Calculated properties

Within r2SCAN+rVV10, B<sub>2</sub>HfO<sub>6</sub>Tl<sub>2</sub> in R-3m is found to have a formation energy of -2.5 eV per atom.